DFT results

LC-ωPBE run on normal spinel MgAl₂O₄, In substituting for Al, 1/16 substitution finished: calculated widest gap near the Fermi level = 12.19 eV, calculated gap between filled and empty levels = 12.19 eV
PBE0 run on pyrite PtN₂, Zr substituting for Pt, 1/8 substitution finished: calculated widest gap near the Fermi level = 2.296 eV, calculated gap between filled and empty levels = 2.296 eV